DFT results

According to r²SCAN, MnB2GeO6 (No. 148) (spins alternating (0001) planes) has a max. atomic spin moment ms of 4.468 μB and an energy relative to the FM-initialized state of -1.04 meV per Mn atom. At the TASK level, PrSCl (No. 129) (+2.4% shear strain between [110] and [001]) shows a max. atomic spin moment ms of 1.880 μB. At the PBEsol+U+SOC level, C10H24Cu2N4O8 (No. 2) (at 1 GPa) (remark: not the ground state) shows a max. atomic spin moment ms of 0.666 μB and a maximum absolute site-resolved orbital moment m_orb of 0.075 μB. According to CAM-B3LYP, Rb2LiCrH6 (No. 164) has a max. atomic spin moment ms of 2.958 μB.